Simulation summary

According to r2SCAN meta-GGA, the recoil ejection of Hf from the surface of hydroxylated monoclinic HfO2(-111) (2.3 terminal and 2.3 bridging OH per nm²) with OH replaced by Cl at 3.1 per nm² (Hf given momentum along the outward surface normal, 5 Hf-O and 2 Hf-Cl bonds to the rest of the surface, Δz = 1.83 Å below the highest atom, 1.31 nm² cell, 0 K) has a pre-kick mean Hf-O bond length to the surface of 2.11 Å, a pre-kick mean Hf-Cl bond length to the surface of 2.77 Å, a pre-kick Bader charge of the kicked Hf of 2.61 e, an average Bader charge on the bonded Cl neighbours prior to recoil of -0.70 e and an average Bader charge on the bonded O neighbours prior to recoil of -1.30 e.